## Pca2_1 HfO2 (001) slab in vacuum (6 cation layers), polar axis c, with 1 HCl taken up on each face per 26 Å² cell, faces named by its polarization as cut
LDA on r2SCAN+rVV10 geometries results
remark: not checked against measurements
relative energy of the parent bulk polymorph, referenced to bulk monoclinic P21/c: 48.6 meV per cation

## Pca2_1 Hf0.5Zr0.5O2 (111) slab in vacuum (5 cation layers), polar axis c, Hf and Zr in alternate planes, 1×2 cell, with 1 × (OH⁻ added on the positive face and H⁺ added on the negative face) per 91 Å² cell
LDA on r2SCAN+rVV10 geometries results
remark: not checked against measurements
relative energy of the parent bulk polymorph, referenced to bulk monoclinic P21/c: 43.3 meV per cation

## free-standing (001) slab of tetragonal (P42/nmc) ZrO2 with 6 cation layers, indexed on a 3.6 × 3.6 × 5.2 Å cell, with 1 NH3 taken up on each face per 26 Å² cell
one-shot HSE06 on r2SCAN+rVV10 orbitals and geometries results
remark: not checked against measurements
relative energy of the parent bulk polymorph, referenced to bulk monoclinic P21/c: 96.6 meV per cation